crystal	case	functional	remark	activation energy relative to the separately adsorbed reactants [eV]
reaction Ir(CH2CHCHCH2)(Cp)* + O* → Ir(Cp)* + CH2CHCHCH2O* on Ir(211)	-	rev-vdW-DF2	this method missed its lab check; the barrier may be far too high, as the path may not begin at the reactant's lowest pose; only an estimate, as no saddle converged	2.25
the reaction Al(CH3CH(CH2)CH3)2* + TiCpCl3* → Al(CH3CH(CH2)CH3)2Cl* + TiCpCl2* on Al-terminated Al3Ti(110)	-	rev-vdW-DF2	this method missed its lab check; the program warned about an electronic state; a lower minimum lies just before the saddle; the top lies below the separated reactants or products	-0.10
adsorbate reaction HF* + O* ⟶ OH* + F* on the (211) surface of rhodium	-	RPBE//rev-vdW-DF2	a lower minimum lies just before the saddle	0.03
reaction Ru(dmbd)* + O* → Ru(CH3C(CH)C(CH2)CH3)* + OH* on Ru(10-11)	dmbd: 2,3-dimethylbutadiene	optB88-vdW//rev-vdW-DF2	the same calculation in rev-vdW-DF2 missed its lab check	1.60
the reaction SiH4* + Br* → SiH3* + HBr* on Si-terminated TaSi2(10-12)	-	optB88-vdW//rev-vdW-DF2	the same calculation in rev-vdW-DF2 missed its lab check; only an estimate, as no saddle converged	1.57
Cl* + Si2H6* → HCl* + SiH3SiH2* on Si-terminated NiSi2(111)	-	rev-vdW-DF2	this method missed its lab check	1.39
the reaction NH* + O* → OH* + N* on Al/Ir-terminated IrAl(110)	-	optB88-vdW//rev-vdW-DF2	the same calculation in rev-vdW-DF2 missed its lab check	1.70
the reaction CH2CHO* + O* → CHCHO* + OH* on Mo(321)	-	RPBE//rev-vdW-DF2	-	1.43